Computed values

Ba2Ir3AgSn4 [C222] was studied in r2SCAN+SOC, where its near-Fermi-level density of states (DOS, window half-width ≈ 0.4 eV) equals 0.657 states/eV per atom.
Within HSE12, the (110) surface of Ni3Ga2Al [P4/mmm] (6.1 Å film) is found to have a calculated energy gap of 0.00 eV.